Calculated properties

| Crystal | Space group | System | Theory | Remark | Result |
|---|---|---|---|---|---|
| e + SeCl(SH) → Cl + Se(SH)+ + 2e (dissociative ionization, gas phase) | - | - | r2SCAN-D4//ωB97X-D3(BJ) | not checked against measurements; a ground state's spin is unsure | thermodynamic energy threshold E_thr at 0 K 11.44 eV |
| InGaZnO4 (amorphous, low density, 5.53 g/cm³) | - | In atom (bonded to 5 O; 3.84 Å from the defect) at an O vacancy holding two H (charge 0; as two H on metals; the missing O was bonded to 2 In, 1 Ga and 1 Zn; nearest metals Ga at 1.7 Å, Zn at 2.1 Å, In at 2.5 Å, In at 2.8 Å and Ga at 2.9 Å) | r2SCAN | such values missed their lab check, which had only other elements; a learned potential made the glass | QCC C_Q for In-115 326 MHz; η (EFG) 0.69 |
| two-atom system of uncharged Al and Pt in free space | - | platinum projectile, aluminum target at rest, energies in the laboratory system, classical scattering by the repulsive branch of the lowest state identified | scalar-relativistic r2SCAN | not checked against measurements | nuclear stopping cross section per target atom at a projectile energy of 823 eV 680 eV Å²; nuclear stopping cross section per target atom at a projectile energy of 2469 eV 1270 eV Å²; nuclear stopping cross section per target atom at a projectile energy of 8230 eV 2210 eV Å²; nuclear stopping cross section per target atom at a projectile energy of 24691 eV 3360 eV Å² |
| beta-silicon nitride | P63/m, #176 | Ta substituting for Si, charge 0, spin 1/2, about Cs symmetry, nucleus: Ta with 5 N at 1.94 to 2.73 Å, part of the defect and with the most spin | HSE06 | - | Voronoi atomic spin population ρ 0.625 electrons; s-orbital spin population in the atom's PAW sphere 0.118 electrons; l = 1 component of the spin population in the atom's PAW sphere 0.002 electrons; atomic d spin population ρ_d (PAW sphere) 0.587 electrons; f-electron spin density integrated over the atomic PAW sphere 0.001 electrons |